Calculated properties

LAK gives shandite Ni$_{3}$Pb$_{2}$S$_{2}$ (r2SCAN structure) a product ρλ of resistivity and mean free path (constant mean free path, along a) of 27.3 ×10⁻¹⁶ Ω m², a product ρλ of resistivity and mean free path (constant mean free path, along c) of 44.6 ×10⁻¹⁶ Ω m² and a product ρλ of resistivity and mean free path (constant mean free path, from the conductivity's mean over directions) of 31.4 ×10⁻¹⁶ Ω m².
DFT-r2SCAN gives a Zn atom (bonded to 4 O; 3.12 Å from the defect) at an O vacancy holding two H (charge 0; as two H on metals; the missing O was bonded to 2 In and 2 Zn; nearest metals In at 2.1 Å, Zn at 2.2 Å, Zn at 2.3 Å, In at 2.3 Å and Zn at 3.3 Å) in In-Zn-O in the amorphous phase (In:Zn at. ratio 2:1) (remark: such values missed their lab check; a learned potential made the glass) a quadrupole coupling C_Q of ⁶⁷Zn of -21.8 MHz and a field-gradient asymmetry η of 0.81.